Computed values

crystal	space group	system	functional	remark	result
CaAl2Si2-type BaCd2As2	P-3m1	-	r2SCAN+rVV10	-	formation enthalpy -0.80 eV per atom
Sr₂ZnF₆	C2/c, No. 15	-	DFT-r2SCAN	-	net magnetic moment μ 0.00 Bohr magnetons per atom
Y₂O₂(SeO₃)	P2₁/m, No. 11	-	r2SCAN+rVV10	-	energy relative to competing phases 13 meV per atom
CaMg₂Sb₂	P3̄m1, No. 164	-	the study of doping limits (r2SCAN+rVV10, against HSE06's band edges)	-	E_pin(p-type) − E_VBM -0.52 eV; upper limit of the Fermi level under n-type doping, measured down from the CBM -0.24 eV
CuZn3Te4	P63mc	(11-20) surface	DFT-PBE	-	specific surface energy 0.25 J/m2
TiFeCo	Imma, No. 74	O interstitial (Oᵢ)	DFT-r2SCAN	-	O binding energy (one added atom) 2.45 eV; effective volume of one added oxygen atom 7.5 Å3; change in total magnetic moment of the cell on adding one O atom 0.65 μ_B
crystal of GaP strained to +0.6% and doped with 1×10¹³ magnesium atoms per cubic centimeter	-	-	VASP (r2SCAN)	-	binding energy (BE) 44.4 meV; root mean square (RMS) radius 2.50 nm
NdCuSi(0001) slab	P6₃/mmc, No. 194	-	DFT-r2SCAN	-	specific surface energy 1.71 J/m2
Sc4O5S	P-3m1	(0001) surface	HSE06, with the vacuum from r2SCAN	-	HSE06 ionisation potential (IP) 5.91 eV; EA (HSE06) 2.71 eV
Ti₅Rh₄Bi₂	I4/mmm, No. 139	-	r2SCAN+rVV10	-	largest local moment 0.55 μ_B; magnetisation μ_0M 0.00 T; absolute DOS spin polarization at E_F 0.0 %; E(lowest non-FM order) − E(FM) -1 meV per magnetic atom
CsBCl₄	Pnma, No. 62	-	r2SCAN+rVV10	-	hole self-trapping energy 1.09 eV; position of the hole polaron level relative to the valence band edge 2.82 eV
full-Heusler Co₂VSi	-	-	DFT-r2SCAN	-	volume 11.2 Å3/atom
CdTe:P ([P] = 10^16.8 cm⁻³, growth temperature 480 °C, anion share 0.3)	-	-	our DFT code (r2SCAN)	-	log10 p (cm^-3) 16.77; decimal logarithm of the solubility in atoms per cubic centimetre 18.57; dopant supersaturation -0.511 eV
Dy₃Ni₆Al₂	Im3̄m, No. 229	-	DFT-r2SCAN	4f moments left out	net magnetic moment μ 0.00 Bohr magnetons per atom
Cu/Rh(100) grown at 400 K with a flux of 0.03 ML s⁻¹	-	-	DFT-PBE	-	terrace diffusion barrier 0.592 eV
Ca₃Ni₇In₂	R3m, No. 160	-	DFT-r2SCAN	-	net magnetic moment μ 0.00 Bohr magnetons per atom